[r²SCAN] tetragonal Ti3CrMn4 (P4/mmm, no. 123): ⟨V_Bader⟩(Ti) = 10.5 Å^3, ⟨V_Bader⟩(Cr) = 13.3 Å^3, ⟨V_Bader⟩(Mn) = 16.4 Å^3
[r²SCAN] monoclinic Ag5MnSe5 (C2/m, no. 12): ⟨V_Bader⟩(Ag) = 20.7 Å^3, ⟨V_Bader⟩(Mn) = 11.7 Å^3, ⟨V_Bader⟩(Se) = 24.4 Å^3
[r²SCAN] monoclinic K5OsO6 (C2/m, no. 12): ⟨V_Bader⟩(K) = 19.2 Å^3, ⟨V_Bader⟩(Os) = 9.8 Å^3, ⟨V_Bader⟩(O) = 15.4 Å^3
[r²SCAN] tetragonal Sc2RuPdC (P4/mmm, no. 123): ⟨V_Bader⟩(Sc) = 10.5 Å^3, ⟨V_Bader⟩(Ru) = 19.8 Å^3, ⟨V_Bader⟩(Pd) = 26.0 Å^3, ⟨V_Bader⟩(C) = 11.6 Å^3